Computed values

scalar-relativistic r²SCAN run on Ru–Ag pair (neutral atoms, isolated), lowest electronic state found, spin-unrestricted (remark: spin-contaminated, so the true ground state's may differ) finished: net number of unpaired spins (0.5 Å apart) = 1, net number of unpaired spins (0.6 Å apart) = 1
scalar-relativistic r²SCAN run on Sn–Pt pair (neutral atoms, isolated), lowest electronic state found, spin-unrestricted finished: net number of unpaired spins (0.4 Å apart) = 0.00, net number of unpaired spins (0.45 Å apart) = 0.00, net number of unpaired spins (0.5 Å apart) = 2, net number of unpaired spins (0.7 Å apart) = 2, net number of unpaired spins (0.8 Å apart) = 2, net number of unpaired spins (0.9 Å apart) = 2
scalar-relativistic r²SCAN run on Ne–Au pair (neutral atoms, isolated), lowest electronic state found, spin-unrestricted finished: net number of unpaired spins (2 Å apart) = 1, net number of unpaired spins (2.2 Å apart) = 1, net number of unpaired spins (2.4 Å apart) = 1, net number of unpaired spins (2.6 Å apart) = 1, net number of unpaired spins (2.8 Å apart) = 1
scalar-relativistic Hartree-Fock run on an isolated pair of neutral Cr and Rh atoms, lowest electronic state found, spin-unrestricted (remark: unlike r2SCAN's) finished: net number of unpaired spins (0.5 Å apart) = 3, net number of unpaired spins (0.6 Å apart) = 5
scalar-relativistic r²SCAN run on S–Lu pair (neutral atoms, isolated), lowest electronic state found, spin-unrestricted finished: net number of unpaired spins (0.25 Å apart) = 3, net number of unpaired spins (0.3 Å apart) = 1, net number of unpaired spins (0.35 Å apart) = 1, net number of unpaired spins (0.4 Å apart) = 1, net number of unpaired spins (0.45 Å apart) = 1, net number of unpaired spins (0.5 Å apart) = 1
scalar-relativistic Hartree-Fock run on B–N pair (neutral atoms, isolated), lowest electronic state found, spin-unrestricted (remark: unlike r2SCAN's) finished: net number of unpaired spins (0.15 Å apart) = 2
scalar-relativistic r²SCAN run on Rb–Hf pair (neutral atoms, isolated), lowest electronic state found, spin-unrestricted finished: net number of unpaired spins (0.35 Å apart) = 1, net number of unpaired spins (0.4 Å apart) = 1, net number of unpaired spins (0.45 Å apart) = 3, net number of unpaired spins (0.5 Å apart) = 3, net number of unpaired spins (0.6 Å apart) = 1, net number of unpaired spins (0.7 Å apart) = 1
scalar-relativistic MP2 run on V–Cu pair (neutral atoms, isolated), lowest electronic state found, spin-unrestricted (remark: unlike r2SCAN's) finished: net number of unpaired spins (0.5 Å apart) = 0.00
scalar-relativistic LDA run on Cd–I pair (neutral atoms, isolated), lowest electronic state found, spin-unrestricted (remark: unlike r2SCAN's) finished: net number of unpaired spins (0.8 Å apart) = 1
scalar-relativistic r²SCAN run on Li–Zn pair (neutral atoms, isolated), lowest electronic state found, spin-unrestricted finished: net number of unpaired spins (1.3 Å apart) = 1, net number of unpaired spins (1.4 Å apart) = 1, net number of unpaired spins (1.5 Å apart) = 1, net number of unpaired spins (1.6 Å apart) = 1, net number of unpaired spins (1.8 Å apart) = 1, net number of unpaired spins (2 Å apart) = 1
scalar-relativistic PBE0 run on Cl–Zr pair (neutral atoms, isolated), lowest electronic state found, spin-unrestricted (remark: unlike r2SCAN's) finished: net number of unpaired spins (0.3 Å apart) = 1, net number of unpaired spins (1 Å apart) = 1, net number of unpaired spins (1.1 Å apart) = 3, net number of unpaired spins (1.3 Å apart) = 1, net number of unpaired spins (2 Å apart) = 1
scalar-relativistic Hartree-Fock run on Cl–I pair (neutral atoms, isolated), lowest electronic state found, spin-unrestricted (remark: unlike r2SCAN's) finished: net number of unpaired spins (0.3 Å apart) = 4, net number of unpaired spins (0.9 Å apart) = 0.00